{"compound": "anti-CdI2-type Ti2O", "method": "r2SCAN", "atomic volume [A^3/atom]": 12}
{"compound": "HfTeSe", "space_group": "P3m1", "system": "(0001) face, slab: large", "method": "learned potential, on a structure that it relaxed and DFT didn't", "hydrogen adsorption energy predicted by a machine-learning interatomic potential on a structure optimised by the potential rather than by DFT [eV]": 1.19}